Calculated properties

With PET-MAD-S 1.6 (machine-learned potential), we obtain for ordered Ba$_{2}$Sb$_{0.5}$P$_{0.5}$ (space group #63) (remark: doubtful: the cell and its end members may not have kept one structure) an E$_{mix}$ (ref. Ba$_{2}$Sb and Ba$_{2}$P, both I4/mmm) of 27.16 meV/atom. Calculations on ordered Ba$_{2}$Sb$_{0.25}$P$_{0.75}$ (space group #38) with PET-MAD-S 1.6 (machine-learned potential) (remark: doubtful: the cell and its end members may not have kept one structure) yield an E$_{mix}$ (ref. Ba$_{2}$Sb and Ba$_{2}$P, both I4/mmm) of 15.95 meV/atom.